Computed values

Cl4InRbTl2 (P2/m, No. 10) was studied in r2SCAN+rVV10, where its average net Bader charge per Rb atom equals 0.85 e, its average net Bader charge per Tl atom equals 0.72 e, its average net Bader charge per In atom equals 0.78 e and its average net Bader charge per Cl atom equals -0.77 e.